Calculated properties

## clean TiN(100), bis(ethylcyclopentadienyl)ruthenium adsorbed on a full inhibitor layer of 1,2,4-triazole (bound by triazole → C2H2N3* + ½ H2; 5.6 per nm²), less one molecule per cell,, 10 Pa gas pressure, 1.78 nm² cell
transition-state theory on rev-vdW-DF2//r2SCAN+rVV10 results
remark: not checked against measurements; with estimated vibrations
log10 of the equilibrium fractional coverage by the intact molecule, ignoring reactions (250 °C): -6.8

## CCHC_ads on nickel (111)
rev-vdW-DF2 results
net Bader charge on the adsorbate: -0.81 e
work function change on adsorption (one adsorbate per 0.85 nm²): -0.27 eV
highest harmonic wavenumber of the adsorbate: 3032 cm-1

## bare (0001) face of cobalt, reaction SiMe2(NMe2)2 → SiMe2(NMe2)* + NMe2* (SiMe2(NMe2)2 = bis(dimethylamino)dimethylsilane), 10 Pa gas pressure, 0.84 nm² cell
transition-state theory on rev-vdW-DF2//r2SCAN+rVV10 results
remark: this method missed its lab check on sticking probabilities; crowded by its periodic images; with estimated vibrations
log10 of the rate constant of the reaction from the adsorbed state in s⁻¹ (250 °C): 4.0

## reaction Mo(C6H6)2* + O* → Mo(cyclo[CCHCHCHCHCH])(C6H6)* + OH* on Mo(321)
optB88-vdW//rev-vdW-DF2 results
remark: this method puts whole depositions too far uphill
reaction energy (each species adsorbed separately): -0.40 eV

## bare (111) face of copper, reaction SiMe2(nBu)(NMe2) → SiMe2(nBu)* + NMe2* (SiMe2(nBu)(NMe2) = butyl(dimethylamino)dimethylsilane), supercell area of 1.48 nm²
RPBE//r2SCAN+rVV10 results
remark: r2SCAN+rVV10 missed its lab check on barriers
activation barrier (from the adsorbed state): 2.09 eV
transition-state energy (relative to the separated reactants): 3.06 eV

## single Re atom on free-standing ML 1H-WS2 with one empty S column
HSE06+rVV10 on r2SCAN+rVV10 geometries results
remark: not checked against measurements; assumes that the spin changes freely; leaving the opening costs more
barrier to pass through the sheet from where it lands: 3.02 eV

## gas-phase reaction Hf(CH3)2Cp2 + SiCl(OSiH3)3 → Hf(CH3)Cp2Cl + Si(CH3)(OSiH3)3, second reactant: a molecular model of a chloride; surface modeled: silica
ωB97M-V//ωB97X-D3(BJ) results
Eckart tunneling factor at the highest transition state (100 °C): 1
Eckart tunneling factor at the highest transition state (200 °C): 1
Eckart tunneling factor at the highest transition state (300 °C): 1
Eckart tunneling factor at the highest transition state (400 °C): 1

## N-substituted o-HfO2 (Pca2₁, polar) with N on 3.12% of anion sites and compensating vacancies on 1.56% of O sites, unstressed Hf32O61N2 supercell, single-domain, long axis labelled 1, positive 3 along the polarization relative to the fluorite parent phase
r²SCAN results
remark: not checked against measurements
elastic constant C44: 92 GPa
elastic constant C55: 89 GPa
elastic constant C66: 127 GPa

## NH2/NH-terminated amorphous Si3N4 (4.3 NH2/nm², 4.3 NH/nm²), reaction [C2H4S2]H* + MoCl5 → [C2H4S2]MoCl4* + HCl at a full inhibitor layer of 1,2-ethanedithiol (bound by ethanedithiol + NH2* → C2H5S2* + NH3; 3.4 per nm²), supercell area of 1.16 nm²
rev-vdW-DF2//r2SCAN+rVV10 results
remark: not checked against measurements; its edge-sharing tetrahedra may be unusually reactive; one patch of a glass that a learned potential made; the reference layer relaxed to a lower form; the slab has a lower form
transition-state energy (relative to the separated reactants): -0.27 eV
activation barrier (from the adsorbed state): 0.73 eV
reaction energy (from the separated reactants to the adsorbed products): -0.92 eV
reaction energy (from the separated reactants to the separated products): -0.53 eV

## amorphous HfO2 with a surface OH density of 6.7 nm⁻², surface O atom (bonded to 2 H and Hf; donating an H bond to Cl, donating an H bond to O; 0.1 Å below the adsorbate-free surface's top heavy atom) beside reacted Si2Cl6 (split into Cl5Si2 (on O) and Cl (with no bond to the surface)), adsorption density 0.84 nm⁻²
r2SCAN ΔSCF on r2SCAN+rVV10 geometries results
remark: its lab check passed, but had no case like this; one small patch, and a learned potential made the glass; other products may be lower
core-level O 1s binding energy (from the vacuum level of the adsorbate-free surface, calibrated to one measured line): 537.79 eV
core-level O 1s binding-energy shift (relative to the substrate's own line): 3.44 eV
initial-state part of the O 1s shift (relative to the substrate's own line): 1.78 eV
final-state (screening) part of the O 1s shift (relative to the substrate's own line): 1.66 eV

## reaction Ru(PhEt)(chd)(g) → Ru(s) + PhEt(g) + C6H6(g) + H2(g), PhEt: ethylbenzene, chd: 1,3-cyclohexadiene
rev-vdW-DF2 results
remark: this method missed its lab check, putting depositions too far uphill
electronic reaction energy: -0.99 eV
reaction free energy with each gas at 1 bar (200 °C): -2.66 eV
reaction free energy with each gas at 1 bar (300 °C): -2.96 eV
reaction free energy with each gas at 1 bar (400 °C): -3.27 eV

## fluorinated α-Al2O3(0001), with 15.3 F per nm², ligand transfer F* + TiCl4 → Cl* + TiFCl3, which hands Cl to a top Al atom (originally bonded to 3 O and 3 F), 1.37 nm² cell
r2SCAN+rVV10 results
remark: a surface atom is also pulled from its site; the product has a lower form
zero-point correction to the reaction energy (from the separated reactants to the separated products): -0.01 eV

## MoO2H + H⁺ + 2e⁻ channel in the electron ionization of gas-phase MoO2H2
B2GP-PLYP-D3(BJ)//ωB97X-D3(BJ) results
remark: not checked against measurements
thermochemical threshold energy at 0 K: 16.58 eV

## gas-phase reaction Al(CH3CH(CH3)O)(CH3)2 + Si(O)(OSiH3)3 → Al(CH3C(CH3)O)(CH3)2 + Si(OH)(OSiH3)3, second reactant: a molecular model of a non-bridging oxygen, which is an Si-O radical; surface modeled: silica
PW6B95-D3(BJ)//ωB97X-D3(BJ) results
remark: not checked against measurements; the pair has a much lower bound form, so the molecule may stay on the site instead
reaction enthalpy at 298 K: -124.5 kJ/mol

## gas-phase reaction WCl4(OiPr)2 → WCl3(OiPr)2 + Cl
a collision-limit estimate on ωB97M-V//PBE0-D3(BJ) results
remark: not checked against measurements; the functionals disagree widely
log10 of an upper bound on the high-pressure rate constant in s⁻¹ (200 °C): -7.8
log10 of an upper bound on the high-pressure rate constant in s⁻¹ (300 °C): -3.3
log10 of an upper bound on the high-pressure rate constant in s⁻¹ (400 °C): -0.2

## non-crystalline Ga-Zn oxide of metal composition Ga:Zn = 2:1, O atom (bonded to 1 Ga and 2 Zn; 3.00 Å from the defect) at an O vacancy holding two H (charge +2; as one H on metal and a hydroxyl; the missing O was bonded to 3 Ga; nearest metals Ga at 1.6 Å, Ga at 2.0 Å, Ga at 2.3 Å, Zn at 3.1 Å and Ga at 3.2 Å)
r²SCAN results
remark: not checked against measurements; a learned potential made the glass; without the cell's charged background, about 0.2 eV higher per unit of positive charge; with the core hole its sign may differ
initial-state O 1s binding-energy shift (relative to its element's mean in the defect-free film): 0.33 eV
initial-state O 1s binding-energy shift (relative to the same atom without the defect): 0.25 eV